Computed values

We ran r2SCAN meta-GGA on rhombohedral Gd15 O24 Pb1 (R-3, No. 148) and found that its heat of formation is -3.5 eV per atom.
When Li2Ni23O24 (P2/m) is calculated with r2SCAN meta-GGA, the heat of formation is -1.2 eV per atom.
We ran r2SCAN meta-GGA on trigonal Ba1 Hf6 K1 N9 (P312, No. 149) and found that its heat of formation is -1.7 eV per atom.
We ran r2SCAN meta-GGA on Y7MoSi8O28 (P1) and found that its heat of formation is -3.3 eV per atom.